In experiments on TiHfO4 (orthorhombic, Pbcn), the refractive index is 2.2 (film, at 550 nm, annealed, XPS Hf:Ti 0.38:0.62). cubic TiHfO4 in F-43m, #216 was studied in LDA, where its lowest q = 0 optical phonon frequency ν_opt (minus sign if imaginary) equals 43.29 1/cm, its direction-averaged optical dielectric constant equals 2.736, its long-wavelength index of refraction (isotropic average) equals 1.654 and its birefringence Δn (n_e − n_o) equals 0.000.